When Co6Pd in C2/m is calculated with PET-OMat-S (machine-learned potential), the average volume per atom is 12 Å³ per atom. We ran PW91 on NiAuLi2O4 in I-4m2, tetragonal and found that its average volume per atom is 10 Å³ per atom.